crystal & system & theory & remark & result \\
\hline
2×1-reconstructed Si(001) with rebonded SB steps, otherwise H-terminated & reaction SiHCl3(g) → SiHCl2* + Cl* (dissociative adsorption) at two neighbouring rebonded atoms at a step's foot (bare Si and bare Si), A = 4.73 nm² per surface cell & transition-state theory on r2SCAN+rVV10 & this method missed its lab check on barriers; a barrierless path may exist; a lower path may exist & log10 k$_{ads}$→TS (k in s⁻¹) at 800 °C 10.8; log10 k$_{ads}$→TS (k in s⁻¹) at 1000 °C 11.1 \\
2×1-reconstructed Si(001) with rebonded SB steps, otherwise H-terminated & reaction Si2H6(g) → SiH3* + SiH3* (dissociative adsorption; SiH3 goes to the Si atom and SiH3 to the Ge atom) at two neighbouring rebonded atoms at a step's foot (bare Si and bare Ge), A = 4.73 nm² per surface cell & transition-state theory on rev-vdW-DF2//r2SCAN+rVV10 & r2SCAN+rVV10 missed its lab check on barriers & log10 k$_{ads}$→TS (k in s⁻¹) at 800 °C 10.5; log10 k$_{ads}$→TS (k in s⁻¹) at 1000 °C 10.7 \\
hydroxylated (101) surface of α-cristobalite SiO$_2$, 4.9 OH nm⁻², all single silanols & reaction O-H* + SiPh(OMe)3 → O-Si(OMe)3* + C6H6 (first ligand exchange), A = 1.63 nm² per surface cell & transition-state theory on HSE06-D3(BJ)//r2SCAN+rVV10 & r2SCAN+rVV10 missed its lab check on barriers & log10 k$_{ads}$→TS (k in s⁻¹) at 100 °C -9.7; log10 k$_{ads}$→TS (k in s⁻¹) at 200 °C -5.0; log10 k$_{ads}$→TS (k in s⁻¹) at 300 °C -1.9; log10 k$_{ads}$→TS (k in s⁻¹) at 400 °C 0.3 \\